According to HSE, CdSn2I6 in C2/m (+0.5% uniaxial strain along [100]) has a calculated lowest direct band-gap energy E_dir of 2.572 eV.